DFT-PBEsol gives the (001) surface of MoCo2B4 (Immm) (18.5 Å film) a vacuum work function of 5.14 eV.